When Hf substituting for Sr in SrAgCu2Sb2 [P-3m1] (1 in 4) is calculated with r2SCAN+D3(BJ)+SOC, the density of states within about 0.4 eV of the Fermi level is 0.279 states/eV per atom.
We ran HSEsol on trigonal Ba3ScNb2O9 [P-3m1] and found that its density of states within about 0.4 eV of the Fermi level is 0.188 states/eV per atom.
When Ni substituting for Co in SrCo2Ga3 [Cmcm] (1 in 8) is calculated with PBEsol, the density of states within about 0.4 eV of the Fermi level is 0.687 states/eV per atom.
When a neutral Pt monovacancy (VPt) in tetragonal MgSc2Pt2 [P4/mbm] (supercell of 30 atoms) is calculated with optPBE-vdW, the density of states within about 0.4 eV of the Fermi level is 0.770 states/eV per atom.
We ran LDA on a neutral Zr monovacancy (VZr) (next to 3 Ni, 6 Si and 5 Zr) in monoclinic Zr4NiSi4 [C2/m] (supercell of 27 atoms) (remark: doubtful: the average over energy may be far from the value at the Fermi level itself, and can even change the other way) and found that its density of states within about 0.4 eV of the Fermi level is 0.501 states/eV per atom.
We ran vdW-DF-cx on tetragonal IrRh8 [I4/mmm] and found that its density of states within about 0.4 eV of the Fermi level is 1.328 states/eV per atom.
When CdI2-type ZrTe2 is calculated with LDA (VWN), the density of states within about 0.4 eV of the Fermi level is 0.327 states/eV per atom.
We ran HISS on tetragonal PdAg8 [I4/mmm] and found that its density of states within about 0.4 eV of the Fermi level is 0.170 states/eV per atom.
When tetragonal Nb5S4 [I4/m] is calculated with GFN1-xTB (tight binding), the density of states within about 0.4 eV of the Fermi level is 1.336 states/eV per atom.
When orthorhombic Ta5Nb3N8 [Amm2] is calculated with r2SCAN+D3(BJ)+SOC, the density of states within about 0.4 eV of the Fermi level is 0.162 states/eV per atom and the energy of mixing from NbN and TaN in the P63/mmc structure is -3.469 meV/atom.
We ran PBEsol on Zn substituting for Ta in θ-TaN [P-6m2] (1 in 18) and found that its density of states within about 0.4 eV of the Fermi level is 0.212 states/eV per atom.
When Ag at the Cu position (AgCu) (site 1 of 2) in rhombohedral SrCu3 [R-3m] (dopant: Ag, 16.7%) is calculated with PBEsol, the density of states within about 0.4 eV of the Fermi level is 0.399 states/eV per atom.
We ran r2SCAN on Sn at the Ge position (SnGe) in L12 Ni3Ge (substitution level 1/8) and found that its density of states within about 0.4 eV of the Fermi level is 0.661 states/eV per atom.
We ran rev-vdW-DF2 on hexagonal ScHfZr6 [P-6m2] and found that its density of states within about 0.4 eV of the Fermi level is 1.004 states/eV per atom.
We ran optB86b-vdW on a neutral Mg monovacancy (VMg) in tetragonal Mg2Pt9Sb [P4/mmm] (supercell of 24 atoms) and found that its density of states within about 0.4 eV of the Fermi level is 0.701 states/eV per atom.
We ran MS-PBEl on a neutral Hf monovacancy (VHf) (next to 2 Al and 8 Ge) in monoclinic Hf4AlGe7 [C2] (supercell of 48 atoms) and found that its density of states within about 0.4 eV of the Fermi level is 0.273 states/eV per atom.
We ran SG4 on tetragonal TiRh2Ge [I4/mmm] and found that its density of states within about 0.4 eV of the Fermi level is 0.511 states/eV per atom.
When monoclinic Sc5ZrSb6 [C2/m] is calculated with HSE06, the density of states within about 0.4 eV of the Fermi level is 0.239 states/eV per atom.
We ran SOGGA11 on Cu at the Co position (CuCo) in hexagonal TaCo3 [P6_3/mmc] (substitution level 1/18) (remark: doubtful: the average over energy may be far from the value at the Fermi level itself, and can even change the other way) and found that its density of states within about 0.4 eV of the Fermi level is 1.052 states/eV per atom.
When Cr at the Mn position (Cr_Mn) in a sheet of VMn3Te8 (substitution level 1/9) is calculated with optB88-vdW, the density of states within about 0.4 eV of the Fermi level is 0.503 states/eV per atom, the spin polarisation near the Fermi level is 39.42 % and the largest spin moment on one atom is 3.127 μB.
We ran PBEsol on a neutral B interstitial (B_i) in tetragonal Mo2RhPt [P4/mmm] (supercell of 32 atoms) and found that its density of states within about 0.4 eV of the Fermi level is 0.738 states/eV per atom.
We ran HSE12 on orthorhombic Ir3Ni5 [Cmmm] and found that its density of states within about 0.4 eV of the Fermi level is 0.654 states/eV per atom.
We ran PBEsol on monoclinic HfZr2Fe7Co2 [C2] and found that its density of states within about 0.4 eV of the Fermi level is 1.184 states/eV per atom, its spin polarisation near the Fermi level is -16.54 %, its largest spin moment on one atom is 1.756 μB and its energy of mixing from HfZr2Co9 and HfZr2Fe9 in the R-3m structure is 1.376 meV/atom.
We ran AM05 on P substituting for N (next to 6 Hf) in Hf2Ti2VN5 [R-3m] (20% P) and found that its density of states within about 0.4 eV of the Fermi level is 0.558 states/eV per atom.